Compound	Symmetry	Case	Functional	Remark	Result
amorphous mixed oxide of indium, gallium and zinc in the atomic proportions 2:2:1	-	O atom (of a hydroxyl; neighbours Ga at 1.92 Å (which has 5 O), In at 2.29 Å (6 O), In at 2.43 Å (5 O); H at 1.004 Å; 1.0 Å from the defect) at interstitial H (charge -1; as a hydroxyl; nearest metals Ga at 2.4 Å, Zn at 2.6 Å, Zn at 2.6 Å, In at 2.8 Å and Ga at 2.9 Å)	r²SCAN	not checked against measurements; a learned potential made the glass; it may ionize in a larger cell; metals trap two of the electrons, and in HSE06 such forms are almost never as stable as charge +1; without the cell's charged background, about 0.2 eV higher per unit of positive charge; with the core hole its sign may differ	initial-state contribution to the O 1s binding energy shift from the average over O atoms in the defect-free film 0.68 eV; initial-state O 1s core-level binding energy shift relative to the same atom in the defect-free structure 0.62 eV
Ta(NH$_3$)F$_3$(ads) → Ta(NH$_2$)F$_3$(ads) + H(ads) on ε-TaN(10$\bar{1}$1) (N termination)	-	-	optB88-vdW//rev-vdW-DF2	this method puts whole depositions too far uphill	Δ$_r$E for separately adsorbed species -1.62 eV
dissociation of adsorbed NH$_3$ into adsorbed NH$_2$ and H on CH$_2$CHCH$_2$-precovered Mo(110) (2.7 CH$_2$CHCH$_2$ per nm²)	-	simulation cell of 1.12 nm² in the surface plane	rev-vdW-DF2	this method missed its lab check on clean surfaces' barriers; the barrier may be too high, as the path starts above the reactants' lowest state	reaction barrier measured from the adsorbed reactant 0.82 eV; E$_{TS}$ − E(separately adsorbed products) 1.78 eV; ΔE$_{TS}$ relative to the clean surface (gas-phase reference for both) 0.32 eV
ligand exchange [NbO(OH)₃(H₂O)₂] + C₂H₈O₇P₂ → [NbO(C₂H₆O₇P₂)(OH)(H₂O)₂] + 2 H₂O in water	-	ligand, in any protonation state: 1-hydroxyethane-1,1-diphosphonate	ωB97M-V/SMD//B3LYP-D4 with 12 explicit outer waters	not checked against measurements, and ωB97M-V/SMD's mean absolute error on binding constants is 1.8 log units; a species often fell apart among outer waters	log K at 25 °C 9.8; standard Gibbs free energy change for the reaction at 25 °C -55.7 kJ/mol
low-density a-InGaZnO$_4$ (ρ = 5.53 g/cm³)	-	H atom (neighbours Zn at 1.70 Å (which has 3 O), In at 1.92 Å (5 O); nearest O at 2.62 and 2.91 Å) at an O vacancy holding two H (charge 0; as two H on metals; the missing O was bonded to 2 In and 1 Zn; nearest metals In at 2.0 Å, Zn at 2.1 Å, In at 2.1 Å, Zn at 3.6 Å and Zn at 3.6 Å)	LAK on r²SCAN geometries	such values missed their lab check, which had only other elements; a learned potential made the glass	C_Q(²H) 0.071 MHz; EFG asymmetry parameter η 0.04
clean Ru(0001)	-	reaction Ru(tmm)(CO)3 → C7H5O3Ru* + H* (by C-H scission; Ru(tmm)(CO)3 = tricarbonyl(trimethylenemethane)ruthenium) at a full inhibitor layer of 2,2,6,6-tetramethyl-3,5-heptanedione (enol) (bound by Hthd → C11H19O2* + ½ H2; 1.9 per nm²), in-plane cell area 1.57 nm², pressure of the gas 10 Pa	transition-state theory on rev-vdW-DF2//r²SCAN+rVV10	not checked against measurements; an unconfirmed saddle; the inhibitors move aside, over an unknown barrier; the top may be a constrained point on the way into the layer; with estimated vibrations	Arrhenius activation energy of the surface reaction starting from the adsorbed state at 250 °C 2.30 eV; decadic logarithm of the rate coefficient in s⁻¹ for reaction out of the adsorbed state at 250 °C -9.7; log10 of the reverse rate constant in s⁻¹ at 250 °C 6.9; log10 of the reactive sticking coefficient at 250 °C -24.2
[TiCl(OH)$_3$(H$_2$O)$_2$] (solvent: water)	-	singlet state, distorted octahedral geometry	ωB97M-V/SMD//B3LYP-D4 with no outer waters	-	net atomic charge of titanium from intrinsic atomic orbitals 1.41 e; IAO charge q(Cl) of the ligand atom -0.61 e; IAO charge per coordinated OH group (avg.) -0.36 e; mean IAO charge of the aqua ligands 0.14 e; most positive IAO partial charge among the hydrogen atoms 0.433 e
polar orthorhombic (Pca21) Hf0.5Zr0.5O2 with Al on 6.25% of the cation sites and compensating vacancies on 1.56% of the O sites	-	clamped to the polar phase's (111) plane at +3% biaxial strain, in its own lowest orientation, one quasi-random Hf15Zr15Al2O63 cell	r²SCAN+rVV10	the best-oriented polar phase is strongly distorted	cell volume normalized per cation site 34.01 Å3; mean biaxial stress (tension positive) 6.3 GPa
the gas-phase reaction Si3H8 → SiH3SiSiH3 + H2	-	-	CCSD(T)//PBE0-D3(BJ)	the same calculation in ωB97M-V missed its lab check on main-group barriers; the saddle lies below the separated products	activation enthalpy at 298 K (one step) 201.9 kJ/mol
alpha-quartz SiO$_2$	P3$_2$21, no. 154	S on the O site neighboring P on the Si site, C1-symmetric defect with net charge +1	PBEsol at r²SCAN's lattice	-	mean separation of the defect's phosphorus atom from 3 neighbouring oxygen atoms 1.552 Å
gas-phase dissociative electron attachment e⁻ + InMe2(NSi2H6) → InMe2 + NSi2H6⁻	-	-	B2GP-PLYP-D3(BJ)//ωB97X-D3(BJ)	not checked against measurements	E$_{th}$ (thermochemical, 0 K) 0.87 eV
α-AlF3(01-12) with one added AlF3 unit	-	ligand transfer F* + SiCl(CH3)3 → Cl* + SiF(CH3)3, which hands Cl to the added Al atom (originally bonded to 5 F), 1.92 nm² cell	HSE06-D3(BJ)//r²SCAN+rVV10	r2SCAN+rVV10 missed its lab check on barriers; the barrier may be largely the molecule's release from another site	energy barrier from the adsorbed state 1.84 eV; transition state energy with respect to the separated reactants 0.76 eV; energy barrier of the back reaction from the adsorbed products 1.44 eV; overall energy barrier, desorption included (largest energy rise from any state to any later state) 1.84 eV
Ni$_{13}$Ga$_9$	C2/m, no. 12	structure optimized with r2SCAN, axes chosen so that a > c > b	r²SCAN + Boltzmann transport with a constant relaxation time	this method missed its lab check on Hall coefficients for a constant mean free path	direction-averaged initial slope dρ_H/dB of the ordinary Hall resistivity at 295 K (negative if electron-like) -0.003 ×10⁻¹⁰ m³/C
a-Si$_3$N$_4$ with 4.3 NH$_2$/nm² and 4.3 NH/nm²	-	etch step (*N)2SiF2 + HF(g) → (*N)SiF3 + *NH (HF breaking the Si-N back bond; once the site has reacted with 1 HF), Si site, starting coordination 2 F (1.59, 1.61 Å) + 2 N (1.73, 1.75 Å), rupture of the 1.73 Å bond, lateral cell area 1.16 nm²	r²SCAN+rVV10	not checked against measurements; its edge-sharing tetrahedra may be unusually reactive; one patch of a glass that a learned potential made; one site of one small amorphous model; the surface is metastable, as it has a lower form	product energy relative to the separated reactants -0.22 eV
homonuclear pair of neutral fluorine atoms in isolation	-	zero of energy at infinitely separated atoms, lowest electronic state obtained	scalar-relativistic r²SCAN	not checked against measurements	interaction energy ΔE$_{int}$ at 0.07 Å 10524.9 eV; interaction energy ΔE$_{int}$ at 0.1 Å 6251.4 eV; interaction energy ΔE$_{int}$ at 0.125 Å 4378.4 eV; interaction energy ΔE$_{int}$ at 0.15 Å 3216.5 eV; interaction energy ΔE$_{int}$ at 0.2 Å 1933.5 eV; interaction energy ΔE$_{int}$ at 0.25 Å 1266.8 eV
baddeleyite-type HfO$_2$	-	H interstitial defect neighboring Sn on the Hf site, charge +1, C1 symmetry, local vibrational mode: the highest of 2, mainly a stretch of O-H	r²SCAN	-	mode kinetic energy fraction on the defect H 0.94; fractional contribution to the kinetic energy of the mode from one oxygen atom located 0.98 Å from the defect hydrogen 0.06